formula; symmetry; system; theory; remark; result
tetragonal BaCaZr2O6; P4/mmm, #123; -; DFT-PBE; -; cell volume per atom 14.7 Å^3/atom
α-BeCl2; Ibam, #72; +2% isotropic strain within the (100) plane; MACE-MPA-0+D3(BJ) (machine-learned potential); without LO-TO splitting; highest optical phonon frequency at Γ 663 cm-1
NbCoB; P-62m; -; PET-OMat-S (machine-learned potential); without LO-TO splitting; highest optical phonon frequency at Γ 525 cm-1
orthorhombic Mg2Cd2Se3Te; Pmm2, #25; -; DFT-PBE; doubtful; "mean high-frequency relative permittivity 6.236; polarization-averaged long-wavelength refractive index 2.497"
tetragonal KNaAl2Te4; I422, #97; +1.5% strain applied along the [001] axis; PET-OMAD-S (machine-learned potential); without LO-TO splitting; highest optical phonon frequency at Γ 328 cm-1
rhombohedral PbAl2TiO6; R32, #155; -; DFT (r2SCAN); -; cell volume per atom 10.3 Å^3/atom
tetragonal PtAl2; I4/mmm, #139; -2% isotropic strain within the (001) plane; PW91; without LO-TO splitting; highest optical phonon frequency at Γ 425 cm-1
monoclinic GeSi2C2Sn; Cm, #8; +0.75% isotropic strain within the (100) plane; DFT-PBE; -; "longest Si–neighbour distance in the first coordination sphere 2.041 Å; εzz (z normal to the (100) plane) -0.310 %"